Simulation summary

Cs$_{2}$Hg$_{3}$Se$_{4}$ (space group Ibam, orthorhombic) by HSE06 -> calculated E$_{g}$^dir 2.26 eV; vs experimental value: band gap 2.6 eV
beta-Pb$_{3}$V$_{2}$O$_{8}$ by HSE06 -> calculated E$_{g}$^dir 4.30 eV, D$_{calc}$ 6.82 g/cm3, decomposition energy (negative if stable) -23 meV/atom
Ba$_{2}$BiInS$_{5}$ (space group Cmc2$_{1}$, orthorhombic) by r2SCAN+rVV10 -> calculated E$_{g}$^dir 2.22 eV
Mg$_{5}$CdO$_{6}$ (space group C2/m, monoclinic) by HSE06 -> calculated E$_{g}$^dir 5.05 eV
Sr$_{2}$ZnO$_{3}$ (space group Cmc2$_{1}$, orthorhombic) by HSE06 -> calculated E$_{g}$^dir 3.73 eV, bandgap calculated with spin–orbit coupling (SOC) 3.73 eV, D$_{calc}$ 4.65 g/cm3, decomposition energy (negative if stable) 73 meV/atom
YScO$_{2}$(O$_{2}$) (space group Cm, monoclinic) by HSE06 -> calculated E$_{g}$^dir 5.60 eV, bandgap calculated with spin–orbit coupling (SOC) 5.47 eV
BaIn2P2 (space group P21/m) by HSE06 -> calculated E$_{g}$^dir 0.91 eV, bandgap calculated with spin–orbit coupling (SOC) 0.91 eV
Cu$_{2}$BeGeS$_{4}$ (space group I$\bar{4}$2m, tetragonal) by HSE06 -> calculated E$_{g}$^dir 1.60 eV